Simulation summary

Formula, Symmetry, Case, Theory, Result, observed
HgZnBeTe3, C2221, -, r²SCAN+rVV10, shear modulus 25 GPa; Young's modulus 64 GPa, -
vulcanite CuTe, Pmmn, -, vdW-DF3-opt2, formation energy -0.04 eV/atom, formation enthalpy -6 kcal/mol (298 K)
W31N48, P-31m, interstitial H, BEEF-vdW, binding energy of one added H atom 1.92 eV; volume that one added H atom takes up 0.2 Å³; change of the cell's net moment with one H atom added 0.00 μB, -
LiFe2Ir4Ga(010) slab, No. 25, -, r2SCAN, surface energy 1.43 J/m2, -
Sc3ZrP4, Pm-3m, -, r²SCAN+rVV10, volume 18.5 Å³/atom, -
CeTh6HfO16, No. 8, non-spin-polarized, r2SCAN, theoretical band gap 2.19 eV, -
CsGaS2-mC64(10-1) slab, -, -, r2SCAN, surface energy 0.36 J/m2, -
LaMoO4Cl, No. 7, -, r2SCAN, density 4.93 g/cm³; energy above competing phases -36 meV/atom; cohesive energy 5.96 eV/atom, -